Na2InSbCl6 (#146); r2SCAN+rVV10 shifted to the HSE06 gap; static refractive index n(0) 1.98; high-frequency dielectric constant 3.90; refractive index n (λ = 589 nm) 2.08; birefringence Δn at long wavelengths 0.004; birefringence Δn at 589 nm 0.004; Abbe coefficient 12
YbNi3Ga2 (#191); DFT (r2SCAN); electric field gradient Vzz at Ga -8.83 ×10²¹ V/m²; electric field gradient asymmetry η at the gallium nucleus 0.56; absolute value of eQV_zz/h at the gallium nucleus 36.5 MHz; maximum gallium nuclear quadrupole resonance (NQR) frequency 19.2 MHz
Ba4UN4 (#12); r2SCAN+rVV10; N(EF) with SOC 0.31 per eV per atom
BaPt2Bi2 (#139); r2SCAN+rVV10; ρ × λ (worst axis) 33.9 ×10⁻¹⁶ Ω m²